[DFT (r2SCAN)] Hf₂Ta₃VC₆ (space group C2/m): formation enthalpy = -0.8 eV atom⁻¹
[hybrid DFT (HSE06)] NbRhNi₂ (space group Pmmn) (remark: doubtful: it includes the strain energy of another functional's geometry): formation enthalpy = -0.4 eV atom⁻¹
[DFT (r2SCAN)] Ni₂AlSiGe₂ (space group P1): formation enthalpy = -0.3 eV atom⁻¹
[DFT (PBEsol)] Ga₄AlN₂AsP₂ (space group Pm): formation enthalpy = -0.3 eV atom⁻¹
[SCAN+rVV10] TiCoNiZn (space group I4̄m2) (remark: doubtful: it includes the strain energy of another functional's geometry): formation enthalpy = -0.4 eV atom⁻¹
[DFT (r2SCAN)] Ga5N3As2 (space group C2): formation enthalpy = -0.4 eV atom⁻¹
[MACE-MPA-0 (machine-learned potential)] PbTiAlSnO₆ (space group Pm) (remark: doubtful: it relaxed to a cell whose proportions differ from the given one's by over 8%): formation enthalpy = -2.3 eV atom⁻¹
[LAK] α-Sr3P2O8 (space group R-3m) (remark: doubtful: it includes the strain energy of another functional's geometry): formation enthalpy = -3.2 eV atom⁻¹; vs measured: formation enthalpy -980 kcal/mol (298 K)
[hybrid DFT (HSE06)] Cd₂SePo (space group I4̄2d): formation enthalpy = -0.6 eV atom⁻¹
[DFT (r2SCAN)] ordered Cu₂CdSi₀.₅Ge₀.₅Se₂Te₂ (space group P1): formation enthalpy = -0.3 eV atom⁻¹
[DFT (r2SCAN)] VMo3Ge8 (space group Immm): formation enthalpy = -0.1 eV atom⁻¹
[hybrid DFT (HSE06)] BaCaCdPAs (space group Cmc2₁): formation enthalpy = -1.1 eV atom⁻¹
[PET-OMat-S (machine-learned potential)] Ni₂CuAl₄ (space group R3m): formation enthalpy = -0.2 eV atom⁻¹
[hybrid DFT (HSE06)] Ta₄SiSe₈ (space group F4̄3m) (remark: doubtful: it includes the strain energy of another functional's geometry): formation enthalpy = -0.7 eV atom⁻¹
[PET-OMat-S (machine-learned potential)] MgSc2In (space group Pmmm): formation enthalpy = -0.3 eV atom⁻¹
[PET-MAD-S 1.6 (machine-learned potential)] PtPd3P (space group C2/m): formation enthalpy = -0.4 eV atom⁻¹
[hybrid DFT (HSE06)] ordered In₀.₂Al₀.₄Ga₀.₄Sb (space group Imm2) (remark: doubtful: it includes the strain energy of another functional's geometry): formation enthalpy = -0.3 eV atom⁻¹
[rev-vdW-DF2] Hf2Zr2Se3STe4 (space group Cm): formation enthalpy = -1.1 eV atom⁻¹
[DFT (PBEsol)] Cs₂TaI₆ (space group Fm3̄m): formation enthalpy = -1.2 eV atom⁻¹
[DFT (r2SCAN)] Ca₂Ni₆Cu₃Ag (space group Imm2): formation enthalpy = 0.0 eV atom⁻¹
[PET-OMat-S (machine-learned potential)] HfZrSn (space group P-62m): formation enthalpy = -0.4 eV atom⁻¹
[DFT (PBEsol)] Ta4AuC2As (space group P-6m2): formation enthalpy = -0.6 eV atom⁻¹
[DFT (PBEsol)] CuHg₂AlSe₄ (space group Pmn2₁): formation enthalpy = -0.4 eV atom⁻¹
[MACE-MPA-0 (machine-learned potential)] Ti4FeZn (space group P4/mmm): formation enthalpy = -0.2 eV atom⁻¹
[PET-OMat-S (machine-learned potential)] MgScAu₂Si₂ (space group P6̄m2): formation enthalpy = -0.6 eV atom⁻¹
[hybrid DFT (HSE06)] Sc₆RuP₂ (space group P6̄2m) (remark: doubtful: it includes the strain energy of another functional's geometry): formation enthalpy = -0.9 eV atom⁻¹
[TPSS] SrNbNO₂ (space group I4cm) (remark: doubtful: the pseudopotential, basis or grid may have caused an error): formation enthalpy = -2.2 eV atom⁻¹
[DFT (PBEsol)] CsNa₂H₂F (space group Immm): formation enthalpy = -1.0 eV atom⁻¹
[r2SCAN+D3(BJ)] KSnFBr₂ (space group P2₁/m), free-standing 2D crystal, 1 layer: formation enthalpy = -1.9 eV atom⁻¹
[DFT (r2SCAN)] BaMgAuAg (space group R3m): formation enthalpy = -0.5 eV atom⁻¹
[DFT (PBEsol)] Ca3Lu4O9 (space group R3): formation enthalpy = -3.3 eV atom⁻¹
[hybrid DFT (HSE06)] YWO4 (space group Cmmm) (remark: doubtful: it includes the strain energy of another functional's geometry): formation enthalpy = -2.6 eV atom⁻¹